DFT results

| compound | space group | method | absorption of a small sphere in water (400 to 700 nm) [μm²/μm³] | absorption of a small sphere in water (700 to 1350 nm) [μm²/μm³] |
|---|---|---|---|---|
| PdPt2Ag6 | C2/m | DFT (r2SCAN) | 20 | 6.1 |